{"compound": "Ca2CuZn2P3", "space_group": "P63/mmc", "method": "r²SCAN", "closest Cu–P contact distance [Å]": 2.32, "closest Zn–P contact distance [Å]": 2.42, "closest Ca–P contact distance [Å]": 2.93}
{"compound": "Sr3CaH4Br4", "space_group": "P4mm", "method": "r²SCAN+rVV10", "closest Ca–H contact distance [Å]": 2.41, "closest Sr–H contact distance [Å]": 2.48, "closest Ca–Br contact distance [Å]": 3.13, "closest Sr–Br contact distance [Å]": 3.16}
{"compound": "NiIr2F9", "space_group": "P321", "method": "r²SCAN", "closest Ir–F contact distance [Å]": 1.94, "closest Ni–F contact distance [Å]": 2.02}
{"compound": "tungsten trioxide", "space_group": "P-421m", "method": "r²SCAN", "closest W–O contact distance [Å]": 1.76}
{"compound": "VSbO2F6", "space_group": "P-1", "method": "r²SCAN+rVV10", "closest V–O contact distance [Å]": 1.67, "closest V–F contact distance [Å]": 1.71, "closest Sb–F contact distance [Å]": 1.86}